First-principles data

gas-phase ion-pair formation e⁻ + CF2=CFCH=CH2 → C2F3⁻ + C2H3⁺ + e⁻, parent molecule: 1,1,2-trifluoro-1,3-butadiene
functional: CCSD(T)//ωB97X-D3(BJ)
remark: not checked against measurements
E$_{th}$ (thermochemical, 0 K): 11.57 eV

the gas-phase dissociative electron attachment e⁻ + SiFI → SiI + F⁻
functional: CCSD(T)//ωB97X-D3(BJ)
remark: not checked against measurements
E$_{th}$ (thermochemical, 0 K): 2.77 eV

dissociative electron capture by gaseous ReO$_{2}$Cl$_{3}$ to give ReO$_{2}$Cl$_{2}$ + Cl⁻
functional: ωB97M-V//ωB97X-D3(BJ)
remark: not checked against measurements
E$_{th}$ (thermochemical, 0 K): -1.79 eV

gas-phase dissociative ionization e⁻ + GaMe3(NH3) → GaMe2(NH3)⁺ + CH3 + 2 e⁻
functional: CCSD(T)//ωB97X-D3(BJ)
remark: not checked against measurements
E$_{th}$ (thermochemical, 0 K): 8.30 eV

the gas-phase dissociative ionization e⁻ + GeH3Cl → GeH3⁺ + Cl + 2 e⁻
functional: r2SCAN-D4//ωB97X-D3(BJ)
remark: not checked against measurements
E$_{th}$ (thermochemical, 0 K): 12.20 eV

gas-phase dissociative ionization e⁻ + ZnEt2(py) → ZnEt2 + pyridine⁺ + 2 e⁻, py: pyridine
functional: ωB97M-V//ωB97X-D3(BJ)
remark: not checked against measurements
E$_{th}$ (thermochemical, 0 K): 9.54 eV

gas-phase dissociative electron attachment e⁻ + SbH2(NMe2) → SbH2⁻ + NMe2
functional: CCSD(T)//ωB97X-D3(BJ)
remark: not checked against measurements
E$_{th}$ (thermochemical, 0 K): 0.74 eV

gas-phase dissociative ionization e⁻ + AlMe(iBu) → AlMe⁺ + iBu + 2 e⁻
functional: ωB97M-V//ωB97X-D3(BJ)
remark: not checked against measurements
E$_{th}$ (thermochemical, 0 K): 9.32 eV

the gas-phase dissociative electron attachment e⁻ + PCl2(NHMe) → PCl(NHMe)⁻ + Cl
functional: r2SCAN-D4//ωB97X-D3(BJ)
remark: not checked against measurements
E$_{th}$ (thermochemical, 0 K): 2.38 eV

appearance of F⁺ from gaseous InHF$_{2}$ under electron impact (co-products: InHF + 2 e⁻)
functional: B2GP-PLYP-D3(BJ)//ωB97X-D3(BJ)
remark: not checked against measurements
E$_{th}$ (thermochemical, 0 K): 22.08 eV

dissociative (e,2e) ionization of gas-phase NiCl$_{2}$(PH$_{3}$) to PH$_{3}$⁺ and neutral NiCl$_{2}$
functional: PBE0-D3(BJ)//ωB97X-D3(BJ)
remark: not checked against measurements
E$_{th}$ (thermochemical, 0 K): 10.58 eV

gas-phase ion-pair formation e⁻ + tBuNHNH2 → (CH3)3CNNH2⁺ + H⁻ + e⁻, parent molecule: tert-butylhydrazine
functional: ωB97M-V//ωB97X-D3(BJ)
remark: not checked against measurements
E$_{th}$ (thermochemical, 0 K): 9.15 eV

gas-phase ion-pair formation e⁻ + SiF3(NHtBu) → SiF3⁻ + NHtBu⁺ (rearranged) + e⁻
functional: r2SCAN-D4//ωB97X-D3(BJ)
remark: not checked against measurements
E$_{th}$ (thermochemical, 0 K): 7.43 eV

MnBr⁻ formation from gaseous MnBr(CO) by electron-induced dipolar dissociation with loss of CO⁺
functional: r2SCAN-D4//ωB97X-D3(BJ)
remark: not checked against measurements
E$_{th}$ (thermochemical, 0 K): 13.62 eV

the gas-phase dissociative ionization e⁻ + InMe2(vinyl) → InMe2⁺ + C2H3 + 2 e⁻
functional: B2GP-PLYP-D3(BJ)//ωB97X-D3(BJ)
remark: not checked against measurements
E$_{th}$ (thermochemical, 0 K): 8.85 eV

the gas-phase dissociative ionization e⁻ + CHClI → CHI + Cl⁺ + 2 e⁻
functional: r2SCAN-D4//ωB97X-D3(BJ)
remark: not checked against measurements; a ground state's spin is unsure
E$_{th}$ (thermochemical, 0 K): 17.02 eV

the gas-phase dissociative ionization e⁻ + SeOF2 → SeOF + F⁺ + 2 e⁻
functional: CCSD(T)//ωB97X-D3(BJ)
remark: not checked against measurements
E$_{th}$ (thermochemical, 0 K): 21.10 eV

gas-phase dissociative electron attachment e⁻ + tBuOH → (CH3)2COH + CH3⁻, parent molecule: tert-butanol
functional: r2SCAN-D4//ωB97X-D3(BJ)
remark: not checked against measurements
E$_{th}$ (thermochemical, 0 K): 3.33 eV

gas-phase ion-pair formation e⁻ + Zr(OEt)3 → Zr(OEt)2⁺ + OEt⁻ + e⁻
functional: B2GP-PLYP-D3(BJ)//ωB97X-D3(BJ)
remark: not checked against measurements
E$_{th}$ (thermochemical, 0 K): 9.22 eV

capture of a free electron by vapor-phase Ir(SiH$_{3}$)(CO)$_{2}$ with dissociation to Ir(SiH$_{3}$)(CO)⁻ + CO
functional: ωB97M-V//ωB97X-D3(BJ)
remark: not checked against measurements; includes a large, rough spin-orbit shift
E$_{th}$ (thermochemical, 0 K): -0.24 eV

the gas-phase dissociative electron attachment e⁻ + AsH(NH2) → AsH⁻ + NH2
functional: ωB97M-V//ωB97X-D3(BJ)
remark: not checked against measurements
E$_{th}$ (thermochemical, 0 K): 1.72 eV

TaCl$_{2}$⁺ + Br + 2e⁻ channel in electron ionization of gaseous TaCl$_{2}$Br
functional: B2GP-PLYP-D3(BJ)//ωB97X-D3(BJ)
remark: not checked against measurements; a ground state's spin is unsure
E$_{th}$ (thermochemical, 0 K): 11.83 eV

the gas-phase dissociative ionization e⁻ + NbF2Cl → NbF2 + Cl⁺ + 2 e⁻
functional: B2GP-PLYP-D3(BJ)//ωB97X-D3(BJ)
remark: not checked against measurements
E$_{th}$ (thermochemical, 0 K): 17.26 eV

the gas-phase ion-pair formation e⁻ + ClO3F → ClO2F⁺ (as loosely held pieces) + O⁻ + e⁻
functional: B2GP-PLYP-D3(BJ)//ωB97X-D3(BJ)
remark: not checked against measurements
E$_{th}$ (thermochemical, 0 K): 12.92 eV

gas-phase dissociative ionization e⁻ + SiMe2(NEt2) → SiMe2⁺ + NEt2 + 2 e⁻
functional: ωB97M-V//ωB97X-D3(BJ)
remark: not checked against measurements
E$_{th}$ (thermochemical, 0 K): 10.48 eV

HfCl$_{2}$(NH$_{2}$)⁺ + NH$_{2}$ + 2e⁻ channel in electron ionization of gas-phase HfCl$_{2}$(NH$_{2}$)$_{2}$
functional: B2GP-PLYP-D3(BJ)//ωB97X-D3(BJ)
remark: not checked against measurements
E$_{th}$ (thermochemical, 0 K): 11.71 eV

the gas-phase ion-pair formation e⁻ + InCl(NH2)2 → InCl(NH2)⁺ + NH2⁻ + e⁻
functional: PBE0-D3(BJ)//ωB97X-D3(BJ)
remark: not checked against measurements
E$_{th}$ (thermochemical, 0 K): 9.74 eV

gas-phase ion-pair formation e⁻ + InMe(OH2) → InMe⁻ + H2O⁺ + e⁻
functional: r2SCAN-D4//ωB97X-D3(BJ)
remark: not checked against measurements
E$_{th}$ (thermochemical, 0 K): 12.32 eV

appearance of O⁺ from gaseous SOCl$_{2}$ under electron impact (co-products: SCl$_{2}$ + 2 e⁻)
functional: ωB97M-V//ωB97X-D3(BJ)
remark: not checked against measurements
E$_{th}$ (thermochemical, 0 K): 18.10 eV

gas-phase dissociative ionization e⁻ + SiH3(CH2SiMe3) → SiH2(CH2SiMe3) + H⁺ + 2 e⁻
functional: PBE0-D3(BJ)//ωB97X-D3(BJ)
remark: not checked against measurements
E$_{th}$ (thermochemical, 0 K): 17.32 eV

gas-phase dissociative electron attachment e⁻ + SiEt2Cl2 → SiEt2Cl + Cl⁻
functional: CCSD(T)//ωB97X-D3(BJ)
remark: not checked against measurements
E$_{th}$ (thermochemical, 0 K): 1.43 eV

NH$_{2}$⁻ formation from SnF$_{2}$(NH$_{2}$) by gas-phase DEA with loss of neutral SnF$_{2}$
functional: PBE0-D3(BJ)//ωB97X-D3(BJ)
remark: not checked against measurements
E$_{th}$ (thermochemical, 0 K): 0.54 eV